DFT results

According to r2SCAN+U, BaCo3O6 (R-3) has a volume of 12.8 Å³ per atom.

According to r2SCAN+U, NiAlF6 (P-1) has a largest atomic moment of 0.97 μB, a magnetisation of 0.00 T and a lead of parallel spins over the best other order of -2 meV per magnetic atom.